- Bi3InTe6 (R3m), temperature: 300, bands: hse06, doping: 19: Boltzmann transport in two models of scattering (r2SCAN's bands fitted to HSE06's, with spin-orbit coupling) two-signed Seebeck coefficient S (T = 300 K) 32 μV/K